compound, symmetry, functional, result
Ba8P3NBr4, R-3m, r2SCAN+rVV10 shifted to the HSE06 gap, "ordinary-ray index of refraction at a wavelength of 589 nm 2.69; n (E ∥ c, λ = 589 nm) 2.57"
Tm2Rh3Ge5, C2/c, r2SCAN, bulk elastic modulus 140 GPa
Rb2PbNb2O7, Imm2, r2SCAN, E_form -2.48 eV atom⁻¹
Sc8NiZn2, C2/m, r2SCAN, principal component of the electric field gradient at the nickel site -3.09 ×10²¹ V/m²; EFG asymmetry parameter η at the Ni site 0.31; size of the Ni NMR quadrupolar coupling CQ 12.1 MHz; highest pure quadrupole resonance frequency of nickel 6.15 MHz; principal component of the electric field gradient at the zinc site -4.42 ×10²¹ V/m²; EFG asymmetry parameter η at the Zn site 0.40